Simulation summary

crystal & symmetry & method & result \\
\hline
NdPd2O4 & I41/a & r2SCAN meta-GGA & B$_0$ 162 GPa \\
Ag$_3$Ga & P$\bar{6}$m2 & r2SCAN meta-GGA & computed band-gap energy 0.00 eV \\